{"formula": "orthorhombic Sn2CSi5", "sg": "Cmm2", "xc": "MACE-MPA-0 (machine-learned potential)", "minimum optical phonon frequency ω_min at the Γ point (imaginary modes negative) [cm^-1]": 67.50}
{"formula": "rhombohedral Ga3AlO6", "sg": "R3", "case": "-1.5% isotropic strain within the (0001) plane", "xc": "MACE-MPA-0 (machine-learned potential)", "strain energy per atom [meV atom⁻¹]": 6.468, "mean in-plane stress σ_∥ (positive = tensile) [GPa]": -7.311}
{"formula": "B4 magnesium monoxide", "case": "+3% (11-20) biaxial strain, out-of-plane dimension fixed", "xc": "GGA-PBEsol", "direction-averaged hole mass m_h (harmonic mean) [m₀]": 0.976, "strain energy per atom [meV atom⁻¹]": 15.55, "mean in-plane stress σ_∥ (positive = tensile) [GPa]": 6.919}
{"formula": "SnSiO4", "sg": "Cmmm", "case": "-1.5% biaxial strain in the (001) plane, other dimensions held", "xc": "rigid-ion Morse (force field)", "remark": "without LO-TO splitting", "ω_max(Γ) [cm^-1]": 985}